Cl_O in amorphous In-Ga-Zn-O (In:Ga:Zn = 1:3:6), at an O site with original Zn–O bond lengths of 1.93, 1.98, 2.00 and 2.11 Å by HSE06 (remark: a learned potential made the glass; not checked against measurements; one site in one model) -> O vacancy filling energy relative to ½Cl$_2$ (q = 0 empty, q = +1 filled, E$_F$ at the CBM, negative if exothermic) -2.33 eV, O vacancy filling energy relative to ½Cl$_2$ (q = +2 empty, q = +1 filled, E$_F$ at the CBM, negative if exothermic) -3.48 eV
amorphous In-Zn oxide (In:Zn = 1:3), Zn atom (bonded to 4 O and 1 H; to 4 O without the defect; 1.74 Å from the defect) at interstitial H (charge -1; as H on metal; nearest metals Zn at 1.7 Å, Zn at 1.7 Å, Zn at 2.9 Å, In at 2.9 Å and Zn at 3.1 Å) by LAK on r2SCAN geometries (remark: such values missed their lab check; a learned potential made the glass; usually not the lowest form at this charge) -> ⁶⁷Zn NMR quadrupolar coupling parameter C_Q 24.9 MHz
Ti$_5$Si$_3$ in P6$_3$/mcm, off-stoichiometric, +0.2 at.% Ti by RPBE + transition-state theory with r2SCAN vibrations (remark: the same calculation in r2SCAN missed its lab check on diffusion in compounds; a lower path may exist) -> diffusion activation energy Q in the c direction at 300 °C for net transport of entire formula units (not tracer diffusion) 3.00 eV, log10 of the mass-transport (not tracer) diffusion coefficient of whole formula units in cm²/s at 100 °C along the c axis -43.2, log10 of the mass-transport (not tracer) diffusion coefficient of whole formula units in cm²/s at 300 °C along the c axis -29.2, log10 of the mass-transport (not tracer) diffusion coefficient of whole formula units in cm²/s at 400 °C along the c axis -25.2
orthorhombic OsB$_2$ in Pmmn, at the r2SCAN equilibrium geometry, lattice constants ordered a < c < b by r2SCAN + Boltzmann transport with a constant mean free path (remark: not checked against measurements) -> transverse Lorentz-force magnetoresistance Δρ/ρ (mean over three axes, B × MFP = 100 T nm) 0.63 %, transverse Lorentz-force magnetoresistance Δρ/ρ (mean over three axes, B × MFP = 1000 T nm) 24 %, orbital contribution to the longitudinal magnetoresistance at Bλ = 100 T nm, averaged over x, y and z 0.17 %, orbital contribution to the longitudinal magnetoresistance at Bλ = 1000 T nm, averaged over x, y and z 6.2 %
CH$_2$OH* → CHOH* + H* on the Mo/N-terminated β-Mo$_2$N(001) surface by harmonic transition-state theory on r2SCAN+rVV10//rev-vdW-DF2 (remark: the same calculation in rev-vdW-DF2 missed its lab check on barriers; the program warned about an electronic state) -> log₁₀ of the forward rate constant k$_f$ (s⁻¹) at 200 °C 6.3, log₁₀ of the forward rate constant k$_f$ (s⁻¹) at 300 °C 7.5, log₁₀ of the forward rate constant k$_f$ (s⁻¹) at 400 °C 8.3, log10 of the backward rate constant in site⁻¹ s⁻¹ at 300 °C and unit coverages 6.9
wurtzite-type GaN with gadolinium substituted on 4.17% of the cation sites, zero pressure, one Ga$_{46}$Gd$_2$N$_{48}$ SQS by PBEsol (remark: not checked against measurements) -> clamped static relative permittivity perpendicular to the c axis 10.46, static dielectric constant parallel to c at constant strain, ε$_∥$^S 11.65
amorphous InZnO_x (In/Zn = 5/1), O atom (bonded to 4 In at 2.09 to 2.40 Å) (the lower in coupling of 2 such), defect-free quenched configuration #2 by HSE06 on r2SCAN geometries (remark: such values missed their lab check; a learned potential made the glass; the sign means little, as η is near 1) -> electric quadrupole coupling constant C_Q of the O-17 nucleus 2.88 MHz
the gas-phase ion-pair formation e⁻ + Ti(SiH3)4 → Ti(SiH3)3⁺ (rearranged) + SiH3⁻ + e⁻ by r2SCAN-D4//ωB97X-D3(BJ) (remark: not checked against measurements) -> thermodynamic threshold (T = 0 K) 6.09 eV